Computed values

We ran ωB97M-V/SMD//B3LYP-D4 with no outer waters on the [SrBr(H2O)6]⁺ cation in water (singlet complex with a pentagonal-bipyramidal structure) and found that its Sr charge in Knizia's intrinsic atomic orbital scheme is 1.77 e, its q_IAO(Br ligand) is -0.92 e, its ⟨q_IAO⟩ of the H₂O ligands is 0.03 e and its most positive H atomic charge (IAO) is 0.427 e.